Crystal, Case, Functional, Length of the breaking W-F bond in the transition state [Å], "F–H distance in the transition state, forming bond [Å]", Magnitude of the TS imaginary frequency with the slab atoms held fixed [cm-1], Bader charge on the adsorbate in the transition state (net) [e], Change in forward activation energy on including zero-point energy [eV]
elementary step WOF4(ads) + H(ads) → WOF3(ads) + HF(ads) on tetragonal WSi2(112) (Si termination) precovered with 7.2 H nm⁻², A = 1.24 nm², rev-vdW-DF2, 2.17, 1.15, 715, -0.13, -0.12